First-principles data

We ran LC-ωPBE-D3(BJ)/SMD//B3LYP-D4 with no outer waters on [Hf(OH)4(H2O)2](aq) + C4H7NO4(aq) = [Hf(C4H6NO4)(OH)3(H2O)2](aq) + H2O (ligand, in any protonation state: L-aspartate) (remark: not checked against measurements, and ωB97M-V/SMD's mean absolute error on binding constants is 9.3 log units) and found that its log10 of the equilibrium constant at 25 °C is 8.0.

We ran r2SCAN meta-GGA on P-doped wurtzite AlN (8.33% anion substitution) (Al48P4N44 cell at zero stress, uniform ferroelectric switching through the h-BN-like structure) (remark: the same calculation in r2SCAN+rVV10 missed its lab check; real films switch at far lower fields) and found that its intrinsic coercive field from the path's steepest slope (forward) is 41.8 MV/cm and its intrinsic coercive field from the path's steepest slope (backward) is 41.8 MV/cm.

We ran r2SCAN with a full core hole on the mean spectrum of 56 random O atoms in amorphous In-Zn-O with In:Zn = 1:1 (no defects, spectrum broadened by 1 eV and calibrated in energy to the experimental ZnO peak) (remark: not checked against measurements; a learned potential made the glass) and found that its peak cross-section of the O K-edge absorption (1st of 2 peaks) is 0.91 Mb and its peak cross-section of the O K-edge absorption (2nd of 2 peaks) is 0.76 Mb.

When an O atom (bonded to 2 Ga and 1 Zn; 2.67 Å from the defect) at an O vacancy with one H 2.2 Å away (charge -1; as H on metal; the missing O was bonded to 2 Ga and 1 Zn; the metals nearest to the vacant site are Ga at 1.4 Å, Ga at 1.6 Å, Zn at 2.4 Å, Ga at 2.7 Å and Zn at 3.1 Å) in amorphous Ga-Zn-O with Ga:Zn = 5:1 is calculated with r2SCAN meta-GGA (remark: such values missed their lab check; a learned potential made the glass; metals trap two of the electrons), the quadrupole coupling C_Q of ¹⁷O is 5.68 MHz and the field-gradient asymmetry η is 0.24.

We ran rev-vdW-DF2 on TiCl4 adsorbed on the Al-terminated Al3Ti(110) surface pre-covered by 10.0 Cl nm⁻² (slab cell with a surface area of 1.4 nm²) (remark: this method missed its lab check on clean surfaces; the surface itself rearranges; an adsorbed state may be short-lived; the layer has a lower arrangement that the search missed; may include a further rebuilding of the surface) and found that its adsorption energy (negative if bound) is -0.39 eV.

We ran r2SCAN+rVV10//rev-vdW-DF2 on the decomposition of surface-bound H2O to surface-bound OH and H on Mo(110) with 12.5 coadsorbed CO per nm² (slab cell with a surface area of 1.12 nm²) (remark: not checked against measurements) and found that its reaction energy (each species adsorbed separately) is -1.25 eV.

We ran HSE06 on r2SCAN geometries on a Zn atom (bonded to 4 O; 2.53 Å from the defect) at an O vacancy holding two H (charge +2; as one H on metal and a hydroxyl; the missing O was bonded to 2 In, 1 Ga and 1 Zn; nearest metals In at 2.2 Å, Zn at 2.2 Å, In at 2.3 Å, Ga at 2.3 Å and In at 3.4 Å) in amorphous In-Ga-Zn oxide (In:Ga:Zn = 5:1:3) (remark: such values missed their lab check; a learned potential made the glass) and found that its quadrupole coupling C_Q of ⁶⁷Zn is 25.5 MHz.

We ran HSE06 hybrid DFT on the Pt_Si–Se_Si pair in diamond cubic Si (q = +1, S = 1/2, approximately C1 symmetry) (remark: sensitive to the k-mesh) and found that its net spin on all the Pt atoms is 0.24 electrons, its net spin on all the Se atoms is 0.02 electrons and its net spin on all the Si atoms is 0.74 electrons.

We ran RPBE//rev-vdW-DF2 on the reaction SiH3CH3* → CH3* + SiH3* on Si-terminated tetragonal MoSi2(112) precovered with 6.5 CH3 per nm² (slab cell with a surface area of 1.24 nm²) (remark: the layer has a lower arrangement that the search missed; the barrier may be far too high, as the path may not begin at the reactant's lowest pose; the surface itself rearranges; counts from the reactant's rearranged layer; the top may be too high, as its layer is in a higher form than the reactant's; may include a further rebuilding of the surface) and found that its energy of the transition state relative to the gas-phase reactant is 4.13 eV and its energy of the transition state less that on the clean surface, both relative to the gas is 2.51 eV.

When an O atom (bonded to 3 Ga at 1.84 to 1.98 Å) in amorphous Ga-Zn-O with Ga:Zn = 1:1 (pristine structure from quench run 4) is calculated with LAK on r2SCAN geometries (remark: such values missed their lab check; a learned potential made the glass), the quadrupole coupling C_Q of ¹⁷O is 4.72 MHz.

When an O atom (neighbours Ga at 1.88 Å (which has 4 O), Ga at 1.91 Å (5 O), In at 2.16 Å (5 O)) in amorphous In-Ga-O with In:Ga = 1:1 (defect-free, melt-quenched sample 5, broadened by 1 eV, energy scale aligned to the experimental peak of ZnO) is calculated with r2SCAN with half a core hole (remark: not checked against measurements; a learned potential made the glass), the peak cross-section of the O K-edge absorption (1st of 2 peaks) is 1.16 Mb and the peak cross-section of the O K-edge absorption (2nd of 2 peaks) is 0.73 Mb.

We ran r2SCAN on r2SCAN+rVV10 geometries on a surface O atom (bonded to 3 In, and to Hf of the adsorbate; 0.3 Å below the adsorbate-free surface's top heavy atom) beside intact adsorbed Hf(NEtMe)4 on pristine bixbyite-type In2O3(111) (coverage 0.56 × 10¹⁴ cm⁻²) and found that its Bader charge of O (ground state) is -1.31 e and its Bader charge of O (with the core hole, counting its charge) is -0.83 e.

When an O atom (bonded to 1 Ga and 3 Zn at 1.92 to 2.01 Å) in non-crystalline In–Ga–Zn oxide with [In]:[Ga]:[Zn] = 1:2:1 (pristine structure from quench run 5) is calculated with LAK on r2SCAN geometries (remark: such values missed their lab check; a learned potential made the glass), the quadrupole coupling C_Q of ¹⁷O is 2.24 MHz.

When vacancy-mediated Hf diffusion in TiC [Fm-3m, cubic] (Ti-site species + V_Ti pair, chemical-potential range cut off by elemental precipitation or spontaneous vacancies, stability against other compounds not imposed) is calculated with RPBE on r2SCAN geometries (remark: the same calculation in r2SCAN missed its lab check; a lower path may be missing; diffusion in real samples may be far faster), the activation energy of diffusion with equilibrium vacancies (Ti-rich) is 9.76 eV and the activation energy of diffusion with equilibrium vacancies (C-rich) is 9.26 eV.

We ran r2SCAN on HSE06 geometries on Cr_Si in zinc-blende Si0.5Ge0.5 (an ordered alloy, charge -1, spin 3/2, about C3v symmetry, nucleus: Cr with 4 Ge at 2.45 to 2.46 Å, part of the defect and with the most spin) (remark: may be spin-contaminated) and found that its net spin on the atom (in its Voronoi cell) is 3.468 electrons.

We ran RPBE on an isolated Nb adatom at the A-type step (square microfacet) of Ir(111) and found that its energy at the step's foot relative to the terrace is -1.288 eV.

When (Sr, W):ZrO2, antipolar orthorhombic Pbca, Sr/(all cations) = 3.12%, W/(all cations) = 3.12% (relaxed lattice parameters and positions (zero stress), one Zr30SrWO64 SQS, no configurational averaging) is calculated with r2SCAN+rVV10, the effective coordination number of Sr is 6.9, the mean bond length of Sr is 2.396 Å, the effective coordination number of Zr is 6.7, the mean bond length of Zr is 2.148 Å, the effective coordination number of W is 6.5 and the mean bond length of W is 1.981 Å.

We ran r2SCAN meta-GGA on P on Si's site next to a vacancy of Si in α-quartz SiO2 [P3221] (in its lowest form at each charge) (remark: depends on the cell's size; not checked against measurements) and found that its relaxation volume (charge +1, Fermi level at the valence band top) is -9.9 Å³ and its relaxation volume (charge +1, Fermi level at the conduction band bottom) is 5.0 Å³.

We ran ωB97X-D3(BJ) on the transition state of the gas-phase ligand exchange Cu(P(CH3)3)(acac) + Al(CH3)3 → Cu(P(CH3)3)(CH3) + Al(acac)(CH3)2 (singlet path; acac: acetylacetonate) and found that its Al-O distance (forming bond) is 1.82 Å and its Al-O Mayer bond order (forming bond) is 0.96.

When RuCl2(CO)3 adsorbed on Ru(0001) precovered with 7.9 O per nm² (1.02 nm² cell) is calculated with rev-vdW-DF2 (remark: this method missed its lab check on clean surfaces; an adsorbed state may be short-lived; it may split as it lands), the change in adsorption energy from the clean surface (positive if weaker) is 1.98 eV.

We ran r2SCAN+rVV10 on a neutral Zn atom on In's site in InN (0001) surface, 2×2, In adatoms, otherwise adsorbate-free (in-plane supercell area 1.30 nm²) (remark: this method missed its lab check; includes a rearrangement of the surface; the polar slab has an unscreened field; the reference's carrier lies at the surface, so it depends on that one's depth) and found that its segregation energy from the fifth atomic layer to the top atomic layer (a site that bears an adatom) (negative if favourable) is -0.83 eV.

We ran DFT-LDA on rock-salt MgO with 1 Zr for Mg and 2 Li for Mg in 16 formula units (lowest arrangement found, stress-free, space group Cm, pseudocubic axes a ≤ b ≤ c, single domain at 0 K and fixed strain) (remark: the same calculation in r2SCAN+rVV10 missed its lab check; r2SCAN+rVV10 misses the rise in permittivity seen in real (Be,Mg)O films) and found that its mean static permittivity is 11.8, its static permittivity along a is 11.7, its static permittivity along b is 12.0 and its static permittivity along c is 11.6.

When Sb interstitial in amorphous SiBCN with an H content of 8% (in charge state +3, EF = (E_VBM + E_CBM)/2, averaged over the most favourable site per cell) is calculated with DD-PBE0 on r2SCAN geometries (remark: not checked against measurements; the glass is a bond-switching model; the guest binds to a flaw of the glass in some cells; the glass settled further in some cells), the solution energy (against a free Sb atom) is 0.44 eV.

When an O vacancy near the interface between monoclinic ZrO2(001) and amorphous SiO2, ZrO2 on top (2-coordinated site (all Si) in amorphous SiO2, 3.5 Å away from interface 2) is calculated with TASK (remark: one site in one model; shallow levels aren't counted; a nearby site is lower; a lower state of another sort isn't counted; includes a wider rearrangement of the stack), the stable charge with the Fermi level at the VBM of monoclinic ZrO2 is 2 e and the stable charge with the Fermi level at the CBM of monoclinic ZrO2 is 0.00 e.

We ran B3LYP-D4/C-PCM with no outer waters on [Mg(C10H12N2O8)(H2O)]²⁻(aq) (distorted octahedral, singlet, ligand bound by 2 amine N and 3 carboxyl O; ligand, in any protonation state: ethylenediaminetetraacetate) and found that its highest harmonic wavenumber is 3813 cm-1.

We ran r2SCAN meta-GGA on a Ga atom (bonded to 5 O; to 4 O without the defect; 3.34 Å from the defect) at an O vacancy (charge 0; the missing O was bonded to 1 In and 2 Ga; nearest metals In at 1.2 Å, Ga at 1.6 Å, Ga at 3.2 Å, Ga at 3.3 Å and Ga at 3.4 Å) in non-crystalline In–Ga–Zn oxide with [In]:[Ga]:[Zn] = 1:4:1 (remark: not checked against measurements; a learned potential made the glass; includes a lasting rearrangement of the glass; with the core hole its sign may differ) and found that its initial-state Ga 1s binding-energy shift (relative to its element's mean in the defect-free film) is 0.72 eV and its initial-state Ga 1s binding-energy shift (relative to the same atom without the defect) is 0.78 eV.

We ran harmonic transition-state theory on r2SCAN+rVV10//rev-vdW-DF2 on the reaction Ti(N(CH3)2)4* → Ti(N(CH3)2)3* + N(CH3)2* on Si-terminated C54-TiSi2(111) precovered with 7.7 CH3 per nm² (slab cell with a surface area of 1.82 nm²) (remark: the same calculation in rev-vdW-DF2 missed its lab check on clean surfaces' barriers; the surface itself rearranges; the barrier may be too high, as the path starts above the reactants' lowest state; the layer rearranges into a higher form than its reference, and a lower one may exist; may be too fast, as any rise to the separated fragments isn't counted) and found that its log10 of the forward rate constant in s⁻¹ (200 °C) is -15.4, its log10 of the forward rate constant in s⁻¹ (300 °C) is -11.0 and its log10 of the forward rate constant in s⁻¹ (400 °C) is -7.9.

We ran r2SCAN meta-GGA on an O atom (bonded to 1 In and 2 Zn; 3.04 Å from the defect) at an O vacancy (charge +2; the missing O was bonded to 2 In and 2 Zn; nearest metals Zn at 2.1 Å, In at 2.3 Å, In at 2.3 Å, Zn at 2.4 Å and Zn at 3.5 Å) in amorphous In-Ga-Zn oxide (In:Ga:Zn = 2:1:3) (remark: such values missed their lab check; a learned potential made the glass) and found that its quadrupole coupling C_Q of ¹⁷O is 5.09 MHz and its field-gradient asymmetry η is 0.89.

When an O atom (bonded to 3 In and 1 Ga; 3.32 Å from the defect) at an O vacancy (charge 0; the missing O was bonded to 2 In, 1 Ga and 1 Zn; nearest metals In at 1.4 Å, Ga at 1.7 Å, In at 2.5 Å, Zn at 2.6 Å and In at 3.5 Å) in amorphous In-Ga-Zn oxide (In:Ga:Zn = 10:1:1) is calculated with r2SCAN meta-GGA (remark: such values missed their lab check; a learned potential made the glass), the quadrupole coupling C_Q of ¹⁷O is 3.29 MHz and the field-gradient asymmetry η is 0.47.

We ran r2SCAN+rVV10//rev-vdW-DF2 on the RhO(CH2CHCHCH2) adsorbate on Rh(100) (remark: the same calculation in rev-vdW-DF2 missed its lab check) and found that its formation energy (against Rh(s), CH4(g), H2O(g) and H2(g)) is 3.39 eV.

When neutral Ge–Se bond hydrolysis in GeH2(OH)–SeGeH3 (GeSe cluster model) in water (microsolvated by 3 additional waters, in pure water, direct adduct-free channel) is calculated with ωB97M-V/C-PCM//B3LYP-D4 (remark: this method missed its lab check), the Gibbs energy of the reactant complex relative to the separated reactants (25 °C) is 21.1 kJ/mol, the Gibbs energy of the transition state relative to the separated reactants (Ge-O forms, Ge-Se breaks and H transfer, 25 °C) is 79.9 kJ/mol and the Gibbs energy of the product complex relative to the separated reactants (25 °C) is 70.9 kJ/mol.

When a primary Al recoil in AlF3 (α-AlF3, CN = 6 (F), 176 atoms, 0 K, knock-on ~3° from [11-20], 38° from the closest bond, miss distance 0.2 Å to the Al atom 4.8 Å in front, one MD run with 61.6 eV PKA energy) is calculated with r2SCAN molecular dynamics, the potential energy over the perfect crystal's (at 3.22 fs) is 6.06 eV, the potential energy over the perfect crystal's (at 4.87 fs) is 11.38 eV, the potential energy over the perfect crystal's (at 7.2 fs) is 11.40 eV, the potential energy over the perfect crystal's (at 10.96 fs) is 13.57 eV, the potential energy over the perfect crystal's (at 16.43 fs) is 28.96 eV and the potential energy over the perfect crystal's (at 24.02 fs) is 28.35 eV.